DFT results

formula	space group	case	theory	Ead (intact NH3, r2SCAN) [eV]
orthorhombic Ca7Ge3O2	Cmmm	(010) surface plane	r2SCAN meta-GGA	-0.79
hexagonal scandium phosphide	P63/mmc	(10-10) surface plane	r2SCAN meta-GGA	-1.08
Sc5SbTe4	I4/m	(001) surface	r2SCAN meta-GGA	-1.04
rhombohedral La4Sb3S	R-3m	(01-18) surface plane	r2SCAN meta-GGA	-0.86
tetragonal Zr5BN4	I4/m	(001) surface plane	r2SCAN meta-GGA	-0.81
Ba7In3O2	I4/mmm	(001) surface	r2SCAN meta-GGA	-0.56
orthorhombic TiNb2C2	Fddd	(013) surface plane	r2SCAN meta-GGA	-1.03
tetragonal MgTiNi	P4/nmm	(001) surface plane	r2SCAN meta-GGA	-0.71
hexagonal NaGdGa4	P-6m2	(0001) surface plane	r2SCAN meta-GGA	-0.39
ZnInGeAs3	Cm	(010) surface	r2SCAN meta-GGA	-1.21
trigonal Cu2GaAlO4	P-3m1	(10-10) surface plane	r2SCAN meta-GGA	-1.05
Y4P3S	I4/mmm	(001) surface	r2SCAN meta-GGA	-0.90
B2 ScCu	Pm-3m	(110) surface	r2SCAN meta-GGA	-1.01
Ti8C5	R-3m	(01-12) surface	r2SCAN meta-GGA	-0.95
hexagonal Ca5InAl5	P-6m2	(0001) surface plane	r2SCAN meta-GGA	-0.75
NbFeAl	Amm2	(100) surface	r2SCAN meta-GGA	-0.99